Calculated properties

harmonic transition-state theory on r2SCAN+rVV10//rev-vdW-DF2 predicts that the elementary step *N2H4 → 2 *NH2 on Ir(111) in the presence of 2.9 preadsorbed CH2CHCH2 species per nm² (1.03 nm² cell) (remark: the same calculation in rev-vdW-DF2 missed its lab check on clean surfaces' barriers; the layer rearranges into a higher form than its reference, and a lower one may exist) has a log10 of the forward rate coefficient in s⁻¹ at 200 °C of 10.0, a log10 of the forward rate coefficient in s⁻¹ at 300 °C of 10.4, a log10 of the forward rate coefficient in s⁻¹ at 400 °C of 10.6 and a log10 k_b (s⁻¹ per site, unit coverages) at 300 °C of -1.9. r2SCAN+rVV10 gives an α-In2Se3-structured AlGaSeTe2 monolayer ordered Te-Al-Se-Ga-Te from its bottom face (the polar form is the one with its fourfold metal below, in a form with the polarity reversed, on its own relaxed lattice) (remark: not checked against measurements; the gap closes away from the polar form, so it's sensitive to the k-mesh; the polar form is unstable) an E − E_polar of -314.07 meV per 5-atom cell.